Simulation summary

Zr₄Rh₇Ge₆ (Im3̄m) by r2SCAN meta-GGA → reflectance at a wavelength of 450 nm 51 %, reflectance at a wavelength of 550 nm 55 %, reflectance at a wavelength of 633 nm 51 %, reflectance at a wavelength of 650 nm 53 %
Ir₃InB₂ (Pmma) by r2SCAN meta-GGA → reflectance at a wavelength of 450 nm 43 %, reflectance at a wavelength of 550 nm 45 %, reflectance at a wavelength of 633 nm 45 %, reflectance at a wavelength of 650 nm 46 %
YRh₂In (P4/mmm) by r2SCAN meta-GGA → reflectance at a wavelength of 450 nm 39 %, reflectance at a wavelength of 550 nm 47 %, reflectance at a wavelength of 633 nm 54 %, reflectance at a wavelength of 650 nm 55 %
Zr₆MoAu (I4/mmm) by r2SCAN meta-GGA → reflectance at a wavelength of 450 nm 58 %, reflectance at a wavelength of 550 nm 61 %, reflectance at a wavelength of 633 nm 61 %, reflectance at a wavelength of 650 nm 62 %
Ca₆RhAg₅ (Cmmm) by r2SCAN meta-GGA → reflectance at a wavelength of 450 nm 58 %, reflectance at a wavelength of 550 nm 65 %, reflectance at a wavelength of 633 nm 69 %, reflectance at a wavelength of 650 nm 70 %
CaAu₄Sn₅ (Immm) by r2SCAN meta-GGA → reflectance at a wavelength of 450 nm 53 %, reflectance at a wavelength of 550 nm 63 %, reflectance at a wavelength of 633 nm 65 %, reflectance at a wavelength of 650 nm 65 %
Ca₅Pt₂Ag₂ (Cmce) by r2SCAN meta-GGA → reflectance at a wavelength of 450 nm 46 %, reflectance at a wavelength of 550 nm 51 %, reflectance at a wavelength of 633 nm 56 %, reflectance at a wavelength of 650 nm 57 %
La5PdGa4 (P4/mmm) by r2SCAN meta-GGA → reflectance at a wavelength of 450 nm 62 %, reflectance at a wavelength of 550 nm 59 %, reflectance at a wavelength of 633 nm 60 %, reflectance at a wavelength of 650 nm 61 %
ScHfSnC (P6₃mc) by r2SCAN meta-GGA → reflectance at a wavelength of 450 nm 49 %, reflectance at a wavelength of 550 nm 53 %, reflectance at a wavelength of 633 nm 51 %, reflectance at a wavelength of 650 nm 51 %
MgSc₂TaN₄ (P2/m) by r2SCAN meta-GGA → reflectance at a wavelength of 450 nm 25 %, reflectance at a wavelength of 550 nm 12 %, reflectance at a wavelength of 633 nm 12 %, reflectance at a wavelength of 650 nm 20 %
Ca₃HfTa₃N₈ (R3̄m) by r2SCAN meta-GGA → reflectance at a wavelength of 450 nm 34 %, reflectance at a wavelength of 550 nm 24 %, reflectance at a wavelength of 633 nm 19 %, reflectance at a wavelength of 650 nm 18 %
LaPtSn₃ (Cmmm) by r2SCAN meta-GGA → reflectance at a wavelength of 450 nm 49 %, reflectance at a wavelength of 550 nm 53 %, reflectance at a wavelength of 633 nm 52 %, reflectance at a wavelength of 650 nm 52 %
Sr₃YZn₄ (P4/mmm) by r2SCAN meta-GGA → reflectance at a wavelength of 450 nm 56 %, reflectance at a wavelength of 550 nm 53 %, reflectance at a wavelength of 633 nm 56 %, reflectance at a wavelength of 650 nm 57 %
Ca₅In₂ (Ibam) by r2SCAN meta-GGA → reflectance at a wavelength of 450 nm 58 %, reflectance at a wavelength of 550 nm 58 %, reflectance at a wavelength of 633 nm 58 %, reflectance at a wavelength of 650 nm 58 %
Sc₂W₂Si₂C (C2/m) by r2SCAN meta-GGA → reflectance at a wavelength of 450 nm 49 %, reflectance at a wavelength of 550 nm 49 %, reflectance at a wavelength of 633 nm 48 %, reflectance at a wavelength of 650 nm 48 %
BaCaAu2Ge2 (P-3m1) by r2SCAN meta-GGA → reflectance at a wavelength of 450 nm 52 %, reflectance at a wavelength of 550 nm 48 %, reflectance at a wavelength of 633 nm 41 %, reflectance at a wavelength of 650 nm 39 %
BaIr₂Ga₃ (Cmcm) by r2SCAN meta-GGA → reflectance at a wavelength of 450 nm 45 %, reflectance at a wavelength of 550 nm 48 %, reflectance at a wavelength of 633 nm 53 %, reflectance at a wavelength of 650 nm 54 %
Zr₂Ni₃Si (R3̄m) by r2SCAN meta-GGA → reflectance at a wavelength of 450 nm 53 %, reflectance at a wavelength of 550 nm 52 %, reflectance at a wavelength of 633 nm 59 %, reflectance at a wavelength of 650 nm 60 %
Cs₂CaInSb₂ (Ibam) by r²SCAN+rVV10 → reflectance at a wavelength of 450 nm 35 %, reflectance at a wavelength of 550 nm 31 %, reflectance at a wavelength of 633 nm 33 %, reflectance at a wavelength of 650 nm 32 %
Y₅AsSe₅ (C2/m) by r²SCAN+rVV10 → reflectance at a wavelength of 450 nm 20 %, reflectance at a wavelength of 550 nm 15 %, reflectance at a wavelength of 633 nm 8 %, reflectance at a wavelength of 650 nm 7 %
Ti₂InC MAX phase by r2SCAN meta-GGA → reflectance at a wavelength of 450 nm 46 %, reflectance at a wavelength of 550 nm 52 %, reflectance at a wavelength of 633 nm 52 %, reflectance at a wavelength of 650 nm 52 %
LaAl2 (P63/mmc) by r2SCAN meta-GGA → reflectance at a wavelength of 450 nm 62 %, reflectance at a wavelength of 550 nm 63 %, reflectance at a wavelength of 633 nm 63 %, reflectance at a wavelength of 650 nm 63 %
La₄Rh₃ (R3̄m) by r2SCAN meta-GGA → reflectance at a wavelength of 450 nm 49 %, reflectance at a wavelength of 550 nm 48 %, reflectance at a wavelength of 633 nm 50 %, reflectance at a wavelength of 650 nm 50 %
Y₅P₄Se (C2/m) by r2SCAN meta-GGA → reflectance at a wavelength of 450 nm 34 %, reflectance at a wavelength of 550 nm 33 %, reflectance at a wavelength of 633 nm 31 %, reflectance at a wavelength of 650 nm 31 %
YAg₃Ti₄O₁₂ (Im3̄) by r2SCAN meta-GGA → reflectance at a wavelength of 450 nm 23 %, reflectance at a wavelength of 550 nm 27 %, reflectance at a wavelength of 633 nm 29 %, reflectance at a wavelength of 650 nm 29 %
Pt2AuIn4 (R-3m) by r2SCAN meta-GGA → reflectance at a wavelength of 450 nm 52 %, reflectance at a wavelength of 550 nm 58 %, reflectance at a wavelength of 633 nm 61 %, reflectance at a wavelength of 650 nm 64 %
Sr₄TlSn₃ (Pmm2) by r2SCAN meta-GGA → reflectance at a wavelength of 450 nm 47 %, reflectance at a wavelength of 550 nm 49 %, reflectance at a wavelength of 633 nm 43 %, reflectance at a wavelength of 650 nm 42 %
YSc₆Se₈ (Fm3̄m) by r2SCAN meta-GGA → reflectance at a wavelength of 450 nm 23 %, reflectance at a wavelength of 550 nm 7 %, reflectance at a wavelength of 633 nm 12 %, reflectance at a wavelength of 650 nm 20 %
Ag2Au7Ge2 (Immm) by r2SCAN meta-GGA → reflectance at a wavelength of 450 nm 64 %, reflectance at a wavelength of 550 nm 71 %, reflectance at a wavelength of 633 nm 72 %, reflectance at a wavelength of 650 nm 72 %
Y₃Hf₃Rh₉Si₂ (P6̄2m) by r2SCAN meta-GGA → reflectance at a wavelength of 450 nm 41 %, reflectance at a wavelength of 550 nm 47 %, reflectance at a wavelength of 633 nm 57 %, reflectance at a wavelength of 650 nm 58 %
ZrTeSe₂ (P2₁/m) by r²SCAN+rVV10 → reflectance at a wavelength of 450 nm 37 %, reflectance at a wavelength of 550 nm 39 %, reflectance at a wavelength of 633 nm 42 %, reflectance at a wavelength of 650 nm 43 %
CeNiSn (Pnma) by r2SCAN meta-GGA → reflectance at a wavelength of 450 nm 44 %, reflectance at a wavelength of 550 nm 46 %, reflectance at a wavelength of 633 nm 51 %, reflectance at a wavelength of 650 nm 51 %